Computed values

A neutral La monovacancy (V_La) in B₂CoFeLa [I4̄m2] (25 atoms/cell) was studied in HSE, where its density of states within about 0.4 eV of the Fermi energy equals 0.328 states/eV per atom.
Within r²SCAN+SOC, Hf₆NZr₂ [Fm3̄m] is found to have a density of states within about 0.2 eV of the Fermi energy of 1.006 states/eV per atom.
Within GGA-PBEsol, Ag substituting for Pt (site 3 of 3) in TiVPt3Si5 [P3m1] (1 in 9) (remark: doubtful: two programs disagree under PBEsol) is found to have a total magnetic moment per cell of 0.524 Bohr magnetons.
A neutral Al-on-W antisite in Nb6WAl [Pm-3] (32-atom cell) was studied in GGA-PBEsol, where its density of states within about 0.4 eV of the Fermi energy equals 0.907 states/eV per atom.
Substitutional Si on the Al site (Si_Al) (site 4 of 4) in Al₃AsP₂ [P4̄m2] (on 1 of 24 sublattice sites) was studied in LDA (remark: doubtful: it includes the strain energy of another functional's geometry), where its substitutional energy equals 1.70 eV.
Within Stillinger-Weber (force field), Cd₆S₂SeTe₃ [Cm] is found to have an average volume per atom of 29.6 A^3/atom.
Substitutional Zn on the Si site (Zn_Si) (site 1 of 2) in alpha-N₄Si₃ (on 1 of 12 sublattice sites) was studied in GGA-PBEsol, where its substitutional energy equals 6.45 eV.
Within r²SCAN, Cu₂S₃Sn (100) [Cmc2₁] (5.7 Å slab) is found to have an EA of 4.40 eV.
ClHORb₂ (010) [P2₁/m] (6.6 Å slab) was studied in HSE, where its theoretical Eg (direct) equals 4.210 eV.
Within MACE-MPA-0 (machine-learned potential), Ir₂Ni (100) [Immm] (12.1 Å slab) is found to have a γ_surf of 2.57 J m-2.
AsHfRh (010) [Pnma] (7.8 Å slab) was studied in HSE12s, where its theoretical band gap equals 0.00 eV.
Within r²SCAN, NbSi (001) [P2₁3] (5.0 Å slab) is found to have a γ_surf of 1.93 J m-2.